DFT results

* Cs₄ZnO₃ (cesium zinc oxide) in C2/c: DFT (PBE) magnetization M 0.00 μB/atom
* ZrTi₂B₂O in Cmmm: DFT (PBE) shear modulus 136 GPa, Young's modulus E 337 GPa
* BaMnGe (barium manganese germanide) in P4/nmm: r2SCAN meta-GGA enthalpy of formation -0.54 eV per atom
* intermetallic La₃Pb₅ in Cmcm: r2SCAN meta-GGA volume per atom 31.3 Å3/atom
* lithium iron dioxide in Pnnm: r2SCAN meta-GGA enthalpy of formation -1.84 eV per atom [expt.: LiFeO2 (cubic, Fm-3m): formation enthalpy -769 kJ/mol (298 K)]
* Tl₂TeBr₆ in Fm-3m: r²SCAN+rVV10 enthalpy of formation -0.68 eV per atom
* intermetallic Ba₅Zn₅Tl in P-6m2: r2SCAN meta-GGA enthalpy of formation -0.27 eV per atom
* NH₄Br₂ in I4mm: r²SCAN+rVV10 magnetization M 0.00 μB/atom
* Li₄(PO₄)F in Cc: r2SCAN meta-GGA volume per atom 9.6 Å3/atom
* MgCo₆B₆ (magnesium cobalt boride) in Cmmm: r2SCAN meta-GGA mismatch between the occupied parts of the Co d band and the palladium d band 0.51 eV
* intermetallic Mo₃Mn₄Al in R-3m: r2SCAN meta-GGA maximum atomic magnetic moment μ_max 3.27 Bohr magnetons, μ0M 0.82 T, abs(P(EF)) 49 %, energy of the lowest non-ferromagnetic order relative to the ferromagnetic state 42 meV per magnetic atom
* NbAl4 in P4/nmm, compare: mixture: LDA against the same mixture LDA energy relative to the mixture of competing phases 27 meV atom⁻¹